Simulation summary

cubic Ti<sub>3</sub>TaC<sub>4</sub> (space group Pm-3m) by r2SCAN → net moment 0.00 μB/atom
NaFeRhO4 (space group Pc) by r2SCAN+U → net moment 0.00 μB/atom
hexagonal K<sub>3</sub>Te<sub>2</sub>Se (space group P-62m) by r2SCAN+rVV10 → shear modulus 8 GPa, Young's modulus 22 GPa
monoclinic CaSeO<sub>4</sub>·2H<sub>2</sub>O (space group C2/c) by r2SCAN+rVV10 → computed least direct gap 4.96 eV
cubic Li<sub>2</sub>BiFe<sub>3</sub>O<sub>8</sub> (space group P4<sub>3</sub>32) by r2SCAN+U → density 5.40 g/cm³, energy above competing phases 39 meV/atom
monoclinic BiBO<sub>3</sub> (space group P2/c) by HSE06+D3 → net moment 0.00 μB/atom
tetragonal Ca<sub>2</sub>C<sub>3</sub> (space group I4/mmm) by r2SCAN → energy of formation -0.20 eV/atom
K4FeCrS4 (space group I222) by r2SCAN → largest atomic moment 3.34 μB, magnetisation 0.00 T, lead of parallel spins over the best other order -427 meV per magnetic atom